{"compound": "Pb2Sn2SeTe3", "space_group": "#12", "system": "(100)-oriented surface, 14.5 Å film", "method": "HSE06", "calculated E_g [eV]": 1.14}
{"compound": "Cu3CoSe4", "space_group": "P-43m", "method": "HSE06", "calculated E_g [eV]": 0.00}
{"compound": "Sc4RuZnGa2", "space_group": "#166", "system": "Au at the Ru position, 1 in 4", "method": "HSE06", "electronic DOS in a window of about ±0.4 eV centered on the Fermi energy [states/eV per atom]": 0.354}
{"compound": "titanium dioxide-II", "space_group": "#60", "system": "As at the O position, 1 in 32", "method": "MS2", "total spin moment m_s of the cell [Bohr magnetons]": 1, "maximum atom-resolved spin moment [Bohr magnetons]": 0.461}
{"compound": "CaVGe3", "space_group": "#194", "method": "PET-OMAD-S (machine-learned potential)", "modulus of rigidity (Hill average) [GPa]": 42.32, "Young's modulus E in the Hill approximation [GPa]": 110.4, "second-order elastic constant C11 [GPa]": 162.7, "second-order elastic constant C12 [GPa]": 84.20, "second-order elastic constant C13 [GPa]": 50.36, "second-order elastic constant C33 [GPa]": 153.9}
{"compound": "LaSc2Rh9", "space_group": "C2/m", "system": "(100) surface, 4.2 Å film", "method": "HSE06", "workfunction [eV]": 4.24}
{"compound": "TiRuPtAl", "space_group": "#99", "system": "(110)-oriented surface, 6.6 Å film", "method": "HSE06", "calculated E_g [eV]": 0.00}
{"compound": "Hf2Sn", "space_group": "#139", "method": "PET-OMAD-S (machine-learned potential)", "frequency of the lowest Γ-point optical mode (negative values denote imaginary frequencies) [cm^-1]": 145.3}
{"compound": "ordered InTe0.5S0.5", "space_group": "#31", "method": "PBEsol", "polycrystalline transverse sound velocity [km s⁻¹]": 1.736, "Debye temperature Θ_D from the average sound velocity [K]": 190.4}
{"compound": "Nb3SnS6", "space_group": "#182", "method": "GFN1-xTB (tight binding)", "electronic DOS in a window of about ±0.4 eV centered on the Fermi energy [states/eV per atom]": 0.801}
{"compound": "Mg4YAu5", "space_group": "#123", "system": "Ga at the Au position (site 1 of 3), 1 in 20", "method": "r2SCAN", "remark": "doubtful: the k-mesh, or the interpolation on it, may be too coarse", "unit-cell edge length a [angstrom]": 3.345, "lattice parameter c [angstrom]": 16.65}
{"compound": "CoPt2Ni", "space_group": "I4/mmm", "method": "EAM (force field)", "B_0 [GPa]": 223}
{"compound": "Ba4Bi2O", "space_group": "P21/m", "system": "neutral Ba vacancy (site 3 of 3), 28-atom cell, from the pure elements", "method": "PBEsol+D3", "remark": "doubtful: it includes the strain energy of another functional's geometry", "ΔE_f [eV]": 3.95}
{"compound": "FeNiTe", "space_group": "#164", "system": "ultrathin sheet, 2 layers", "method": "rVV10", "remark": "doubtful: differences from other cells or methods may come from unequal k-meshes, smearings or other settings", "maximum atom-resolved spin moment [Bohr magnetons]": 2.424, "MAE per atom (> 0 for easy axis) [meV atom⁻¹]": 0.007, "MAE per unit area of the film (positive for easy axis) [mJ/m²]": 0.093}
{"compound": "Sc6IrSb2", "space_group": "P-62m", "system": "(10-10) surface, 6.6 Å film", "method": "PBEsol", "calculated E_g [eV]": 0.00}
{"compound": "La8PtPd5", "space_group": "#82", "system": "Li at the Pd position (site 1 of 2), 1 in 10", "method": "PBEsol", "ΔE_sub [eV]": 2.17}
{"compound": "Y6Mg3ZnGa2", "space_group": "#8", "method": "PBEsol", "volume [Å³/atom]": 23.9}
{"compound": "SrCa2N2", "space_group": "#164", "method": "HSE06", "calculated E_g [eV]": 2.58}
{"compound": "Tl5Br3I2", "space_group": "C2/m", "system": "neutral Tl vacancy (next to 4 Br, 2 I and 1 Tl), 30-atom cell, from the pure elements", "method": "rSCAN", "remark": "doubtful: it includes the strain energy of another functional's geometry", "ΔE_f [eV]": 2.08}
{"compound": "TaIrAl2", "space_group": "#123", "system": "Zn at the Al position, 1 in 16", "method": "HSE06", "electronic DOS in a window of about ±0.4 eV centered on the Fermi energy [states/eV per atom]": 0.192}
{"compound": "Pd2CuIn4", "space_group": "#166", "system": "(10-11)-oriented surface, 10.9 Å film", "method": "HSE06", "electronic DOS in a window of about ±0.2 eV centered on the Fermi energy [states/eV per atom]": 0.323}
{"compound": "Ba3Mg2As4", "space_group": "#12", "system": "Sr at the Ba position (6-fold site), 1 in 12", "method": "GAM", "ΔE_sub [eV]": 0.12}
{"compound": "Pb2SnS3", "space_group": "Immm", "system": "(100) surface, 4.1 Å film", "method": "r2SCAN", "surface energy per unit area [J/m^2]": 0.16}
{"compound": "Sr2MgS3", "space_group": "#164", "system": "(10-10)-oriented surface, 10.5 Å film", "method": "PBEsol", "electron affinity (EA) [eV]": 2.97}
{"compound": "Cu2HgGeSe3Te", "space_group": "Cm", "method": "PBEsol", "electronic DOS in a window of about ±0.4 eV centered on the Fermi energy [states/eV per atom]": 0.142}
{"compound": "Ga4NP2As", "space_group": "#8", "system": "O at the P position (site 2 of 2), 1 in 8", "method": "MACE-MPA-0 (machine-learned potential)", "ΔE_sub [eV]": -1.88}
{"compound": "Y4Ni3RuGa", "space_group": "Cm", "method": "MACE-MPA-0 (machine-learned potential)", "ΔE_f [eV/atom]": -0.49}
{"compound": "ZrTiSnS6", "space_group": "#156", "system": "neutral native Sn interstitial, 36-atom cell, from the pure elements", "method": "HSE06+D3(BJ)", "remark": "doubtful: it includes the strain energy of another functional's geometry", "ΔE_f [eV]": 0.94}
{"compound": "NiAl7", "space_group": "#225", "system": "neutral vacant Al site (next to 10 Al and 2 Ni), 64-atom cell", "method": "PBEsol", "remark": "doubtful", "electronic DOS in a window of about ±0.4 eV centered on the Fermi energy [states/eV per atom]": 0.465}
{"compound": "MgLaSi2", "space_group": "I41/amd", "system": "(110) surface, 6.0 Å film", "method": "vdW-DF", "workfunction [eV]": 3.17}
{"compound": "Cu2GeS2Se", "space_group": "Imm2", "system": "(010) surface, 16.8 Å film", "method": "r2SCAN", "average nearest-neighbor distance ⟨d_NN⟩ [angstrom]": 2.253, "distance between the top and bottom atomic planes of the slab [angstrom]": 15.15, "shortest interatomic distance d_min [angstrom]": 2.199}
{"compound": "Nb2Pt", "system": "slab cut parallel to the (101) plane, about 12 Å thick", "method": "HSE12s", "electronic DOS in a window of about ±0.2 eV centered on the Fermi energy [states/eV per atom]": 0.867}